Formula & Space group & Functional & Remark & ΔH_mix relative to BaSr3O4 (Pm-3m) and BaCa3O4 (Pm-3m) [meV atom⁻¹] \\
\hline
ordered Ba0.25Sr0.25Ca0.5O & No. 123 & r²SCAN+D3(BJ)-ATM & doubtful: the cell and its end members may not have kept one structure & 17.08 \\